In experiments on Co (P63/mmc), the saturation moment per atom is 1.72 μB (from saturation magnetisation). When Co (space group P6/mmm) is calculated with HISS (remark: doubtful: the cells may be in different spin or electronic states, so their differences needn't come from the stated change), the magnetic moment is 1.9 μ_B/atom.